DFT results

| Compound | Space group | Case | Method | Remark | Result |
|---|---|---|---|---|---|
| GaAs (gallium monoarsenide) | - | Tc dopant on a Ga site, charge 0, atom: As with 1 Tc at 2.39 Å and 3 Ga at 2.47 Å, 2.4 Å from the defect | HSE06 ΔSCF on r²SCAN geometries | such values missed their lab check; one k-point can split like atoms by about 0.3 eV | core-level As 3d binding-energy shift (relative to the perfect crystal) -0.13 eV |
| amorphous Ta2O5 | - | reaction Ta-O + HCl → Ta-Cl + H-O of one molecule with one Ta-O bond, at one 1.9 Å bond picked as typical, with the attacked Ta bonded to 6 O, and the leaving O to 2 Ta at an angle of 141° to the bond | r²SCAN+rVV10 | a learned potential made the glass; other bonds change too; the molecule splits at another bond first; the attacked bond doesn't fully break | zero-point correction to the reaction energy (from the free gas and the empty glass) 0.17 eV |
| gas-phase oxidative addition Rh(C₂H₄)₂(acac) + HF ⟶ RhH(C₂H₄)₂F(acac) | - | acac: acetylacetonate | PW6B95-D3(BJ)//ωB97X-D3(BJ) | the same calculation in ωB97M-V missed its lab check on activation energies | activation enthalpy at 298 K (from separated reactants, singlet path) 159.1 kJ/mol |
| CCHCHC/Pt(111) | - | - | optB88-vdW//rev-vdW-DF2 | the same calculation in rev-vdW-DF2 missed its lab check | formation energy (against CH4(g) and H2(g)) 4.63 eV |
| Ti diffusion along the coincidence interface of Ir(111) with Ti-terminated TiN(111) | - | matched at 16:13 surface cells, rotated by 13.9°, TiN strained by 0.8% and 0.8% | DFT (PBEsol) | the same calculation in r2SCAN missed its lab check; an idealized interface; metastable, as the host can rebuild around the defect | segregation energy from its most stable site in bulk Ir (negative if bound) 0.14 eV |
| a-InGaZnO (In:Ga:Zn = 3:2:1) | - | O atom (neighbours Ga at 1.91 Å (which has 5 O), In at 2.19 Å (6 O), In at 2.20 Å (5 O), In at 2.23 Å (5 O); 2.5 Å from the defect) at interstitial H (charge -1; as H on metal; nearest metals In at 1.8 Å, In at 2.2 Å, Zn at 2.8 Å, In at 3.2 Å and Ga at 3.4 Å) | r2SCAN meta-GGA | such values missed their lab check; a learned potential made the glass; usually not the lowest form at this charge | quadrupole coupling C_Q of ¹⁷O -1.62 MHz; field-gradient asymmetry η 0.45 |
| monoclinic hafnium(IV) oxide | #14 | interstitial F neighboring a Ca dopant on a Hf site, net spin 1 μB at charge -2 and 0 μB at charge -3, in a metastable form at charge -3 | HSE06 + one-dimensional multiphonon theory | one charge is never the lowest (negative U); other routes probably dominate; such values missed their lab check badly, and real capture can be far faster | direct multiphonon capture cross-section at 300 K (electron capture at charge -2) 2.8e-24 cm²; direct multiphonon capture cross-section at 450 K (electron capture at charge -2) 5.6e-23 cm²; direct multiphonon capture coefficient at 300 K (electron capture at charge -2) 2.6e-17 cm³/s; activation energy of the capture cross-section near 300 K (electron capture at charge -2) 0.20 eV |
| a-InGaZnO (In:Ga:Zn = 1:1:2) | - | O atom (bonded to 1 In and 3 Zn; 3.36 Å from the defect) at interstitial H (charge +1; as a hydroxyl; nearest metals Zn at 2.4 Å, Zn at 2.4 Å, Zn at 2.5 Å, In at 2.7 Å and Zn at 2.8 Å) | LAK on r²SCAN geometries | such values missed their lab check; a learned potential made the glass; includes a lasting rearrangement of the glass | quadrupole coupling C_Q of ¹⁷O -1.98 MHz |